{"formula": "Cs2Tl2Pb", "sg": "I4/m", "xc": "PBE", "volumetric mass density [g/cm³]": 5.59, "energy relative to competing phases [meV/atom]": 4, "E_coh [eV atom⁻¹]": 1.85}
{"formula": "antifluorite Ag2Te", "xc": "r2SCAN+rVV10", "volumetric mass density [g/cm³]": 7.77, "energy relative to competing phases [meV/atom]": 65, "E_coh [eV atom⁻¹]": 2.96, "measured": "density = 7.98 g/cm³ (isometric high-temperature form, face-centered, above 149.5 C, X-ray cell); Ag2Te (P21/c): cohesive energy = 2.82 eV per atom (heats of formation)"}
{"formula": "MoO3", "sg": "#2", "xc": "r2SCAN", "volumetric mass density [g/cm³]": 4.42, "energy relative to competing phases [meV/atom]": 38, "E_coh [eV atom⁻¹]": 5.57, "measured": "MoO3 (Pnma): density = 4.7 g/cm³ (298 K); MoO3 (orthorhombic, Pnma): cohesive energy = 2136 kJ/mol (atomization energy at 0 K)"}
{"formula": "Ba2CuO2(OH)2", "sg": "C2/c", "xc": "r2SCAN+rVV10", "volumetric mass density [g/cm³]": 5.59, "energy relative to competing phases [meV/atom]": 28, "E_coh [eV atom⁻¹]": 4.66, "D(E_F) [per eV per atom]": 0.08}
{"formula": "Sr3LaP3", "sg": "#161", "xc": "r2SCAN", "volumetric mass density [g/cm³]": 4.17, "energy relative to competing phases [meV/atom]": -30, "E_coh [eV atom⁻¹]": 4.23}
{"formula": "beta-AgGaO2", "xc": "r2SCAN+rVV10", "volumetric mass density [g/cm³]": 6.49, "energy relative to competing phases [meV/atom]": 110, "E_coh [eV atom⁻¹]": 4.33}
{"formula": "BaPt", "sg": "#194", "case": "non-spin-polarized", "xc": "r2SCAN+rVV10", "volumetric mass density [g/cm³]": 9.24, "E_coh [eV atom⁻¹]": 5.03, "D(E_F) [per eV per atom]": 0.244}
{"formula": "NaMnO2", "sg": "#14", "xc": "r2SCAN", "volumetric mass density [g/cm³]": 4.33, "energy relative to competing phases [meV/atom]": 40, "E_coh [eV atom⁻¹]": 4.53, "measured": "NaMnO2 (β, Pmmn): density = 4.2 g/cm³"}
{"formula": "half-Heusler MnCuSb", "xc": "r2SCAN", "volumetric mass density [g/cm³]": 7.08, "energy relative to competing phases [meV/atom]": 28, "E_coh [eV atom⁻¹]": 3.35, "D(E_F) [per eV per atom]": 0.07}
{"formula": "LuOCl", "sg": "P4/nmm", "xc": "r2SCAN", "volumetric mass density [g/cm³]": 7.67, "energy relative to competing phases [meV/atom]": 70, "E_coh [eV atom⁻¹]": 6.14}
{"formula": "CuF2", "sg": "#33", "xc": "r2SCAN+rVV10", "volumetric mass density [g/cm³]": 5.04, "energy relative to competing phases [meV/atom]": 11, "E_coh [eV atom⁻¹]": 3.81, "measured": "CuF2 (P21/c): density = 4.85 g/cm³, cohesive energy = 3.55 eV per atom (heats of formation)"}
{"formula": "thenardite-type Cd2SiO4", "xc": "PBE", "volumetric mass density [g/cm³]": 5.77, "energy relative to competing phases [meV/atom]": 6, "E_coh [eV atom⁻¹]": 4.47}
{"formula": "CuFeS2", "sg": "#111", "xc": "r2SCAN", "volumetric mass density [g/cm³]": 4.00, "energy relative to competing phases [meV/atom]": 34, "E_coh [eV atom⁻¹]": 4.12, "measured": "CuFeS2 (I-42d): density = 4.2 g/cm³"}
{"formula": "La2Cd3Pb3", "sg": "#47", "xc": "r2SCAN", "volumetric mass density [g/cm³]": 9.18, "E_coh [eV atom⁻¹]": 2.93, "D(E_F) [per eV per atom]": 0.47}
{"formula": "SmRhO3", "sg": "#62", "xc": "PBE", "volumetric mass density [g/cm³]": 8.25, "energy relative to competing phases [meV/atom]": -24}
{"formula": "RhSn4", "sg": "#12", "xc": "r2SCAN", "volumetric mass density [g/cm³]": 7.88, "energy relative to competing phases [meV/atom]": 74, "E_coh [eV atom⁻¹]": 3.87, "D(E_F) [per eV per atom]": 0.50}